DFT results

compound, symmetry, functional, enthalpy of formation [eV per atom]
Na3AgU2Se6, C2/m, r2SCAN+rVV10, -1.3